DFT results

r2SCAN predicts that the monoclinic Cu2 Se3 Si1(001) surface in No. 9 (top layer half a layer of Se, then 2 Cu, from the bulk band edges) has an ionization energy of 5.81 eV.
r2SCAN predicts that a random alloy of Ti₂.₂₅Zr₀.₇₅Si in No. 86 has a mean abs. μ_spin in Ti spheres of 0.39 Bohr magnetons and a mean abs. μ_spin in Zr spheres of 0.10 Bohr magnetons.
r2SCAN gives the (001) surface of BeZnSi2As4 in I-4 (ending in half a plane of As over ZnSi and, on the other side, ending in half a plane of As over BeSi) a surface energy γ̄ (mean of top and bottom surfaces) of 1.13 J m⁻², a lowest empty surface level below the bottom of the conduction band of 0.80 eV and an average tensile surface stress (τ11 + τ22)/2 of 1.2 N/m.
r2SCAN+rVV10 with HSE06 band edges gives La on Ba's site in BaThBr6 in Pmma (remark: further charges may be stable; Its formation energy is below zero at every Fermi level, so either the crystal takes up this defect in bulk, or a competing phase that would limit it isn't listed) an E_ZPL (hole capture, initial charge 0) of 3.22 eV, a reorganization energy for hole capture by the q = 0 defect of 0.57 eV, a mean energy of the phonons coupled to hole capture by a centre of charge 0 of 18 meV, a HR factor S, lower limit (h⁺ capture, charge state 0) of 32.6, a classical barrier ΔEb for non-radiative hole capture in the 0 charge state of 3.04 eV and an emission peak energy for radiative hole capture in charge state 0 of 2.65 eV.
r2SCAN+rVV10 gives the (101) surface of Rb2SnTe5 in I4/mcm (ending in half a plane of RbTe over Te) a computed forbidden gap width at the crystal surface of 0.81 eV.
r2SCAN gives a random alloy of SrAgₓCu₁₋ₓAs (x = 0.25) in No. 194 a ΔHf of -0.93 eV/atom.
HSE06 gives the (001) surface of YSbF8 in P21/m (ending in half a plane of F over half a plane of F and Sb, from the bulk band edges) an E_vac − E_CBM of 5.07 eV.
r2SCAN predicts that the (110) surface of SrP3 in C2/m (ending in Sr over P) has an E_surf of 0.77 J m⁻².
r2SCAN predicts that a nearest-neighbor Si_{Hf}–B_{Si} pair in tetragonal Hf1 O4 Si1 in No. 141 has a lowest calculated energy vs. the NN pair (charge -1, separation 4.65 Å) of 1.05 eV.
r2SCAN predicts that the (001) surface plane of pseudolyonsite (Cu₃V₂O₈) (top layer O (out of VO), then O, V (out of VO) and Cu) has a computed forbidden gap width at the crystal surface of 0.52 eV.
r2SCAN predicts that the tetragonal Mg1 N2 Ta1(100) surface in No. 141 (top layer Mg1 N2 Ta1, then Mg1 N2 Ta1) has a WF of 2.22 eV.
r2SCAN+rVV10 with HSE06 band edges predicts that Br_{Se} in delta-GaSe (site 2a at 0 0 0.36) has a luminescence band width at 300 K for capture of a hole by the defect with charge 0 of 0.45 eV.
r2SCAN+rVV10 gives the rhombohedral Cl9 Cs3 Tl2(01-12) surface in No. 167 (top layer half a layer of CsCl, then 2 Cl) a position of filled surface states above the valence band edge of 0.38 eV and a direction-averaged surface stress (tensile positive) of 0.2 N/m.
r2SCAN gives the hexagonal Ge6 Mn6 Zr1(0001) surface in No. 191 (top layer half a layer of Ge, then Ge) a WF of 5.06 eV.
r2SCAN with HSE06 band edges gives S_{O} in orthorhombic WO₃ in No. 60 (site 8d at 0.22 0.49 0.01) (remark: further charges may be stable) a luminescence band width at 300 K for capture of a hole by the defect with charge 0 of 0.63 eV.
r2SCAN with HSE06 band edges gives Mg_{Li} in hexagonal H7 Li1 Mg2 Ru1 in No. 194 (in equilibrium with the phases into which the crystal would decompose) a formation energy (charge +1, Fermi level at VBM) of -3.14 eV and a formation energy (charge 0, Fermi level at VBM) of 1.36 eV.